| Formula | Space group | Case | Method | Remark | Result |
|---|---|---|---|---|---|
| amorphous Si3N4 with 4.3 NH2 and 4.3 NH per nm² | - | surface N atom (bonded to 3 Si, and to Hf of the adsorbate; 1.5 Å below the adsorbate-free surface's top heavy atom) beside intact adsorbed HfBr4, coverage 0.86 per nm² | r2SCAN on r2SCAN+rVV10 geometries | one small patch, and a learned potential made the glass; the surface is metastable, as it has a lower form; at best metastable, as a reacted form is lower | Bader effective charge of nitrogen in the ground state -2.23 e; final-state partial charge on N from Bader analysis, including the charge of the core hole -1.72 e |
| dried amorphous SiO2, with strained, exposed Si and 1.4 free OH per nm² | - | N atom (bonded to 2 C and Si, and to Si of the surface) of intact adsorbed SiMe2(NMe2)2, coverage 0.69 per nm² | r2SCAN on r2SCAN+rVV10 geometries | one small patch, and a learned potential made the glass; the surface is metastable, as it has a lower form | Bader effective charge of nitrogen in the ground state -1.57 e; final-state partial charge on N from Bader analysis, including the charge of the core hole -1.36 e; Bader electrons gained by the adsorbate upon core-hole creation (overestimates the charge transfer) 0.14 |
| wurtzite AlN | P63mc | Cd on Al's site, charge -1, atom: N with 3 Al at 1.83 to 1.84 Å and 1 Cd at 2.17 Å, 2.2 Å from the defect | DFT-r2SCAN | - | ground-state partial charge on nitrogen from Bader analysis -2.21 e; change in N Bader charge relative to the perfect crystal 0.19 e |
| wurtzite GaN | - | F-Sn pair (F_N–Sn_Ga), in the q = +1 charge state | DFT-r2SCAN | - | ⟨q_Bader⟩ over 2 N atoms at 3.5 Å from the defect centre -1.59 e; ⟨q_Bader⟩ over 3 Ga atoms at 4.0 Å from the defect centre 1.63 e |